YSc2Sb in #86 by r²SCAN+rVV10 → net magnetic moment 0.23 μB/atom
ErNiAl4 in #63 by DFT (r2SCAN) (remark: 4f moments left out) → net magnetic moment 0.00 μB/atom